DFT results

[LDA] WSeTe, ultrathin sheet (remark: doubtful): E_vac − E_VBM = 4.7 eV
[r2SCAN+D3(BJ)] gallium selenide, ultrathin sheet, bilayer, parallel stacking, Se over Ga: calculated minimum direct band gap = 2.068 eV
[r2SCAN] monoclinic Cd3ZnS2TeSe (space group Pm, #6), 1/1 superlattice (remark: doubtful: it includes the strain energy of another functional's geometry): E_f = -0.7 eV atom⁻¹
[GFN1-xTB (tight binding)] monoclinic ordered GaP0.5As0.5 (space group Cm, #8): volume = 23 A^3/atom
[PBE+D3(BJ)] trigonal WVSe2Te2 (space group P3m1, #156): DOS near EF (about ±0.4 eV) = 0.342 states/eV per atom, degree of spin polarisation around EF = -25.04 %, largest local magnetic moment (spin contribution) = 0.763 μ_B
[EAM (force field)] monoclinic Ti4CoNiCu2 (space group P2_1/m, #11), 2/2 superlattice: isotropic shear modulus μ (Hill approximation) = 35.80 GPa, isotropic Young's modulus in the Voigt–Reuss–Hill (VRH) scheme = 97.34 GPa, ν (Hill average) = 0.359, longitudinal wave velocity of the polycrystalline aggregate = 5.118 km/s, polycrystalline transverse sound velocity = 2.397 km/s, ΘD (elastic) = 329.2 K
[LAK] orthorhombic In2Al2AsPSb2 (space group Pmm2, #25), 1/1 superlattice: hole effective mass mh* harmonically averaged over directions = 0.163 m0
[r2SCAN] PdPtGeSi (space group Pm), 1 + 1 superlattice (remark: doubtful: it includes the strain energy of another functional's geometry): E_f = -0.5 eV atom⁻¹
[EAM (force field)] Ti2NiCu (space group P4/nmm): elastic tensor component C44 = 77.64 GPa, max. Γ phonon freq. (computed cell) = 288.2 cm^-1, ν (Hill average) = 0.354, longitudinal wave velocity of the polycrystalline aggregate = 5.110 km/s, polycrystalline transverse sound velocity = 2.428 km/s, ΘD (elastic) = 333.2 K
[PBEsol] monoclinic ordered Sn0.25Ge0.75Se (space group Cm, #8): E_f = -0.3 eV atom⁻¹
[PBEsol] tetragonal Li2SrTaNbO7 (space group I4mm, #107), 1/1 superlattice: me* = 0.43 m0
[PBE] hexagonal LiAlPI (space group P6_3mc, #186): calculated band gap = 0.0 eV